Simulation summary

compound & system & method & remark & integrated IR absorption intensity per cell, polarised along the surface normal [km/mol] \\
\hline
α-cristobalite SiO2(101) with 4.9 single silanols per nm² & band of the torsion of OH bonded to Si (one mode per cell) at the reacting site after the step O-HfCl3* + iPrOH → O-HfCl2(OiPr)* + HCl (earlier: HfCl4 binds at O-H and loses Cl as HCl), 1.6 nm² cell & DFT (PBEsol) & not checked against measurements; another conformer than in r2SCAN+rVV10; the product may have lower forms & 4.7 \\